* RuAgO3 [Fd-3m], +1.5% uniaxial strain along [111], other dimensions held: DFT (LDA) density of states within about 0.4 eV of the Fermi level 0.772 states/eV per atom, energy relative to the unstrained cell 1.851 meV/atom, uniaxial stress, positive in tension 3.793 GPa
* Zn₂MgTe₃ [P3m1, #156]: DFT (PBEsol) lowest optical phonon at the zone centre (negative if imaginary) 34.52 cm⁻¹, mean electronic relative permittivity 7.852, long-wavelength refractive index (mean over directions) 2.802